Calculated properties

| Formula | Symmetry | System | Method | Remark | Result |
|---|---|---|---|---|---|
| triclinic Ba2LaRuO6 | P-1, No. 2 | radium dopant on a lanthanum site (Ra_La), 1/4 substitution | DFT (PBEsol) | not the ground state; doubtful: differences from other cells or methods may come from unequal k-meshes, smearings or other settings | largest local magnetic moment (spin contribution) 1.512 μ_B |
| tetragonal BaSrMg2Bi4 | I4mm, No. 107 | (100) face, 9.3 Å thick film | HSE06 hybrid DFT | - | calculated band gap 0.16 eV |